Computed values

1. gas-phase reaction TaCl4(NMe2) → TaCl3(NMe2) + Cl: PBE0-D3(BJ) Ta-Cl distance to the leaving ligand in the reactant 2.329 Å, total Wiberg-Mayer bond order to the leaving ligand 0.90, relaxed force constant of the bond that breaks 178 N/m, Bader charge on the leaving ligand in the reactant -0.59 e, electronic dissociation energy to unrelaxed fragments 461 kJ/mol
2. gas-phase reaction TaHCl4 → TaHCl3 + Cl: PBE0-D3(BJ) Ta-Cl distance to the leaving ligand in the reactant 2.290 Å, total Wiberg-Mayer bond order to the leaving ligand 1.01, relaxed force constant of the bond that breaks 252 N/m, Bader charge on the leaving ligand in the reactant -0.54 e, electronic dissociation energy to unrelaxed fragments 460 kJ/mol
3. gas-phase reaction TaCl2(OH)3 → TaCl(OH)3 + Cl: PBE0-D3(BJ) Ta-Cl distance to the leaving ligand in the reactant 2.398 Å, total Wiberg-Mayer bond order to the leaving ligand 0.74, relaxed force constant of the bond that breaks 162 N/m, Bader charge on the leaving ligand in the reactant -0.67 e, electronic dissociation energy to unrelaxed fragments 517 kJ/mol